DFT results

## bare Ni(111), ordered monolayer of the thiol C12H26S (R-SH → RS* + ½ H2, R = dodecyl)
rev-vdW-DF2 results
remark: this kind of calculation missed its lab check; at one density or more, not fully relaxed
most stable coverage by energy per molecule (among 3.85, 4.81 and 5.5): 5.50 molecules/nm²